Simulation summary

Q: What does GGA-PBEsol give for PtNiSiGe in P2_1, No. 4 ((2,2) superlattice) (remark: doubtful: it includes the strain energy of another functional's geometry)?
A: The formation energy is -0.53 eV/atom.

Task: estimate the MACE-MPA-0 (machine-learned potential) result for NaAgO in P4/mmm, No. 123 ((2,2) superlattice).
Answer: formation energy -0.65 eV/atom

Q: What does PBE+D3(BJ) give for CuAlO2 in P3m1, No. 156 (remark: doubtful: it includes the strain energy of another functional's geometry)?
A: The formation energy is -1.63 eV/atom.

Experiment gives InI (Cmcm) a formation enthalpy of -27.8 kcal/mol, or -0.603 eV/atom (298 K).
Task: estimate the r²SCAN result for InI in Cmcm, No. 63.
Answer: formation energy -0.66 eV/atom

Task: estimate the PET-OMat-S (machine-learned potential) result for ordered Cd0.5Mg0.5Te in I-42d, No. 122.
Answer: formation energy -0.67 eV/atom

Q: What does DFT-LDA give for CaPbSn2F4I4 in P4mm, No. 99 ((2,2) superlattice) (remark: doubtful: it includes the strain energy of another functional's geometry)?
A: The formation energy is -2.01 eV/atom.

Q: What does GGA-PBE give for CdNiO2 in P3m1 (remark: doubtful: it includes the strain energy of another functional's geometry)?
A: The formation energy is -0.62 eV/atom.

Task: estimate the r²SCAN result for BiTeF in P6_3mc, No. 186.
Answer: formation energy -1.20 eV/atom

Task: estimate the SevenNet-0 (machine-learned potential) result for Rh2SiGe in Pmc21 (1 + 1 superlattice).
Answer: formation energy -0.69 eV/atom

Q: What does GGA-PBEsol give for TaTiRu2Rh2Co2 in Pmmm, No. 47 ((1,1) superlattice)?
A: The formation energy is -0.35 eV/atom.

Task: estimate the GGA-PBE result for ScHgInC2 in P-4m2, No. 115.
Answer: formation energy 0.88 eV/atom

Task: estimate the r2SCAN+D3(BJ) result for a freestanding sheet of WSTe.
Answer: formation energy -0.36 eV/atom

Task: estimate the r²SCAN result for Mg6SSe5 in Cm, No. 8.
Answer: formation energy -1.50 eV/atom

Task: estimate the PET-OMat-S+D3(BJ) (machine-learned potential) result for Ba6PNBi2 in P-6m2 (2 + 2 superlattice).
Answer: formation energy -0.83 eV/atom

Q: What does GGA-PBEsol give for ordered Hf0.5Ti0.5TaN2 in Pmm2, No. 25 ((1,1) superlattice) (remark: doubtful: it includes the strain energy of another functional's geometry)?
A: The formation energy is -1.54 eV/atom.

Task: estimate the PET-MAD-S 1.6 (machine-learned potential) result for NbWAl10 in P321, No. 150 ((2,2) superlattice).
Answer: formation energy -0.21 eV/atom

Q: What does r²SCAN give for PdAuCu2Sn4 in P2/m, No. 10 ((1,1) superlattice) (remark: doubtful: it includes the strain energy of another functional's geometry)?
A: The formation energy is -0.14 eV/atom.

Task: estimate the r²SCAN result for Nb2S3Te in P3m1 (remark: doubtful: it includes the strain energy of another functional's geometry).
Answer: formation energy -1.01 eV/atom

Task: estimate the GGA-PBEsol result for Cu2PdSn in Pmn2_1, No. 31.
Answer: formation energy -0.24 eV/atom

Task: estimate the GGA-PBEsol result for In2NAs in P-4m2.
Answer: formation energy 0.09 eV/atom

Task: estimate the GGA-PBEsol result for Pd2BiSn in P-6m2, No. 187.
Answer: formation energy -0.42 eV/atom

Q: What does PET-MAD-S 1.6 (machine-learned potential) give for TaSF2 in P4/mmm, No. 123?
A: The formation energy is -2.21 eV/atom.

When SnSe2 (P-3m1) is measured, the formation enthalpy is -124.7 kJ/mol (298 K).
Q: What does PW91 give for SnSe2 in I-42d, No. 122 (remark: doubtful: it relaxed to a cell whose proportions differ from the given one's by over 8%)?
A: The formation energy is -0.31 eV/atom.

Task: estimate the GGA-PBE result for YAuGe in P63mc.
Answer: formation energy -0.85 eV/atom

Q: What does GGA-PBE give for Hf4CN3 in C2/m, No. 12?
A: The formation energy is -1.73 eV/atom.

Q: What does GGA-PBEsol give for ordered Al2Sb0.5As0.5Bi in P-4m2, No. 115 ((3,3) superlattice)?
A: The formation energy is -0.04 eV/atom.

Task: estimate the r²SCAN result for ordered HfGe0.5Si0.5S in P-4m2, No. 115 (remark: doubtful: it includes the strain energy of another functional's geometry).
Answer: formation energy -1.23 eV/atom

Task: estimate the PET-MAD-S 1.6 (machine-learned potential) result for ordered HgS0.5Se0.5 in P-4m2, No. 115.
Answer: formation energy -0.24 eV/atom

Task: estimate the SevenNet-l3i5 (machine-learned potential) result for ordered Cd0.5Hg0.5Se in P3m1, No. 156.
Answer: formation energy -0.41 eV/atom

Q: What does rev-vdW-DF2 give for a sheet of WS2?
A: The formation energy is -0.90 eV/atom.

Task: estimate the GGA-PBE result for RuRhCoNi in Pm, No. 6 ((1,1) superlattice) (remark: doubtful: it includes the strain energy of another functional's geometry).
Answer: formation energy 0.12 eV/atom

Q: What does rSCAN give for ordered TaAs0.5P0.5 in Imm2, No. 44?
A: The formation energy is -0.85 eV/atom.